Simulation summary

compound & space group & case & theory & result \\
\hline
RhCa₄Sr & No. 71 & - & DFT (r2SCAN) & electronic density of states at the Fermi level N(EF) 0.77 per eV per atom \\
AlCu₂Sr₂ & No. 166 & - & r²SCAN+rVV10 & minimum copper–aluminum bond distance d_min 2.48 Å; minimum strontium–copper bond distance d_min 2.97 Å \\
Pt₆Rh₅Fe & No. 71 & - & DFT (r2SCAN) & N(EF) including spin-orbit coupling 1.23 per eV per atom; atomisation energy per atom including spin-orbit effects 5.25 eV per atom \\
Pd₂Ni₃V & No. 65 & - & DFT (r2SCAN) & ⟨V_Bader⟩(V) 9.2 Å^3; ⟨V_Bader⟩(Ni) 11.4 Å^3; ⟨V_Bader⟩(Pd) 15.2 Å^3 \\
Sn₂Ni₂Ba₂N & No. 12 & recoil-free γ-ray resonance absorption by tin-119 & DFT (r2SCAN) & Sn isomer shift relative to CaSnO₃ or SnO₂ 1.98 mm/s; quadrupole splitting ΔEQ of Sn -0.64 mm/s; EFG Vzz (Sn) 7.50 ×10²¹ V/m²; EFG asymmetry parameter η at the Sn site 0.36 \\
Ta₂TeSe₈ & No. 97 & - & r²SCAN+rVV10 & electronic density of states at the Fermi level N(EF) 0.085 per eV per atom \\
TaCr₂LiO₆ & No. 146 & - & r²SCAN+U shifted to the HSE06 gap & long-wavelength limit of the optical refractive index n∞ 2.12; electronic dielectric constant 4.51; refractive index n (λ = 589 nm) 2.18; double refraction at long wavelengths 0.037; double refraction for 589 nm light 0.039; νd 29 \\
Nb₃Ho₂Ge₄ & No. 62 & - & DFT (r2SCAN) & Ho 5d PDOS at EF (states/eV/Ho atom) 0.24; Nb 4d PDOS at EF (states/eV/Nb atom) 0.64; Ge 4s PDOS at EF (states/eV/Ge atom) 0.005; Ge 4p PDOS at EF (states/eV/Ge atom) 0.096 \\